Simulation summary

LuFe4Ge2 (space group P42/mnm), (100) surface, 3.5 Å film
functional: HSE06
magnetic moment: 1.56 μB/atom

Fe3MnNi(110) surface (space group #107), film thickness 5.9 Å
functional: PBEsol
remark: doubtful
magnetic moment: 1.40 μB/atom

CrEuO3(001) surface (space group #62), film thickness 8.0 Å
functional: PBEsol
remark: not the ground state
magnetic moment: 1.80 μB/atom

BaCrCuTe3(010) surface (space group #11), film thickness 8.4 Å
functional: r2SCAN
magnetic moment: 0.50 μB/atom